C₁₇H₂₂B₁₀ (space group P1̄), P = 0.5 GPa | r²SCAN+D3(BJ) (remark: doubtful) | conduction-band effective mass 4.59 mₑ
CaTiF₆ (space group R3̄m) | HSE06 | mean atomic volume 12.3 Å³ per atom
TiMoTaO₆ (space group P3̄1c) | r²SCAN | mean atomic volume 11.3 Å³ per atom
Sb₂RuFeO₆ (space group Cm) | r²SCAN | ΔEf -1.24 eV/atom
TiAu₂ (space group I4/mmm), sheared by +3.6% between the [100] and [001] axes | LDA | net spin moment 0.00 μ_B/atom
HfNb₆P₄ (space group P6̄m2) | r²SCAN | mean atomic volume 16.4 Å³ per atom
Y₆ScInN₈ (space group P2/m) | r²SCAN+rVV10 | conduction-band effective mass 0.27 mₑ
ZnPb₃O₄ (space group Amm2) | MACE-MPA-0 (machine-learned potential) | ΔEf -1.11 eV/atom